First-principles data

Compound  Symmetry  Case  Functional  net magnetization [μ_B/atom]
Br2Cr  P-1, No. 2  ε_biax = -1% in the (001) plane  PBE+D3(BJ)  0.00
Eu2P2Sn  Ibam, No. 72  -  PBE+U  2.83